Nb₂C (diniobium carbide) (Pbcn) was studied in r2SCAN, where its resistivity times mean free path along worst axis equals 27.8 ×10⁻¹⁶ Ω m².

Within r2SCAN+rVV10, SrIn2SnBi2 (Pmc21) is found to have a resistivity times mean free path along worst axis of 50.9 ×10⁻¹⁶ Ω m².

WRh5Zn4 (P4/mmm) was studied in r2SCAN, where its resistivity times mean free path along worst axis equals 14.8 ×10⁻¹⁶ Ω m².

Within r2SCAN, V₁₂IrAl₃ (Pmmm) is found to have a resistivity times mean free path along worst axis of 19.1 ×10⁻¹⁶ Ω m².

IrPdPt (C2/m) was studied in r2SCAN, where its resistivity times mean free path along worst axis equals 10.4 ×10⁻¹⁶ Ω m².

Y2Pt3Ga9 (C2/c) was studied in r2SCAN, where its resistivity times mean free path along worst axis equals 33.8 ×10⁻¹⁶ Ω m².

Within r2SCAN, Sr3Cu8Sn4 (P63mc) is found to have a resistivity times mean free path along worst axis of 42.2 ×10⁻¹⁶ Ω m².

Within r2SCAN, Ti₄MoPd (P4/mmm) is found to have a resistivity times mean free path along worst axis of 19.8 ×10⁻¹⁶ Ω m².

V4Cr3Rh (P4/mmm) was studied in r2SCAN, where its resistivity times mean free path along worst axis equals 16.7 ×10⁻¹⁶ Ω m² and its spin polarisation of current equals -35 %.

ScGe (scandium monogermanide) (I4₁/amd) was studied in r2SCAN, where its resistivity times mean free path along worst axis equals 33.5 ×10⁻¹⁶ Ω m².

HfRh₂Pt₈ (C2/m) was studied in r2SCAN, where its resistivity times mean free path along worst axis equals 14.6 ×10⁻¹⁶ Ω m² and its spin polarisation of current equals -3 %.

Ta₅Ru₆Ge (Immm) was studied in r2SCAN, where its resistivity times mean free path along worst axis equals 19.1 ×10⁻¹⁶ Ω m².

Hf₂ZnGa (P4/mmm) was studied in r2SCAN, where its resistivity times mean free path along worst axis equals 21.1 ×10⁻¹⁶ Ω m².

Within r2SCAN, Ca8IrIn2 (C2/m) is found to have a resistivity times mean free path along worst axis of 40.2 ×10⁻¹⁶ Ω m².

Within r2SCAN, Ca₈Au₂Al (C2/m) is found to have a resistivity times mean free path along worst axis of 37.9 ×10⁻¹⁶ Ω m².

NiPO₄ (nickel(III) phosphate) (Pnma) was studied in r2SCAN+U, where its resistivity times mean free path along worst axis equals 195 ×10⁻¹⁶ Ω m² and its spin polarisation of current equals 100 %.

K2AgPbF6 (P21/c) was studied in r2SCAN, where its resistivity times mean free path along worst axis equals 46.1 ×10⁻¹⁶ Ω m².

Y2Pt6GaB (R-3m) was studied in r2SCAN, where its resistivity times mean free path along worst axis equals 36.8 ×10⁻¹⁶ Ω m².

Within r2SCAN, LaIrGe₃ (I4mm) is found to have a resistivity times mean free path along worst axis of 25.4 ×10⁻¹⁶ Ω m².

Within r2SCAN, La₂IrCu₂ (C2/m) is found to have a resistivity times mean free path along worst axis of 28.7 ×10⁻¹⁶ Ω m².

Within r2SCAN, PrCuCd (P-62m) is found to have a resistivity times mean free path along worst axis of 18.7 ×10⁻¹⁶ Ω m².

Within r2SCAN, Sr₇Au₅ (C2/m) is found to have a resistivity times mean free path along worst axis of 40.8 ×10⁻¹⁶ Ω m².

LaPdGa₅ (P4/mmm) was studied in r2SCAN, where its resistivity times mean free path along worst axis equals 17.3 ×10⁻¹⁶ Ω m².

Pd5AlSb (P4/mmm) was studied in r2SCAN, where its resistivity times mean free path along worst axis equals 21.4 ×10⁻¹⁶ Ω m².